Calculated properties

Formula, System, Functional, Remark, "Intrinsic coercive field from the maximum slope of the switching path, forward [MV/cm]", "Ideal coercive field from the steepest point of the switching energy profile, backward [MV/cm]"
Ag-substituted polar orthorhombic Hf0.5Zr0.5O2 with Ag on 6.25% of cation sites and 4.69% of the O sites vacant to compensate it, "zero stress, single Hf15Zr15Ag2O61 SQS, homogeneous polarization switching via the tetragonal phase", r²SCAN+rVV10, this method missed its lab check; the path passes a structure below both polar states; the tetragonal structure is distorted; real films switch at far lower fields, 8.6, 20.8
"ZrO2:(Sr,Nb) in the polar Pca2₁ phase, on 3.12% and 6.25% of cation sites respectively", "zero stress, single Zr29Nb2SrO64 SQS, homogeneous polarization switching via the tetragonal phase", r2SCAN meta-GGA, the same calculation in r2SCAN+rVV10 missed its lab check; real films switch at far lower fields, 9.1, 8.1